Formula, Symmetry, Case, Method, Work function [eV]
Al7Cu, #166, "(11-20) surface, d_slab = 5.7 Å", GGA-PBE, 4.2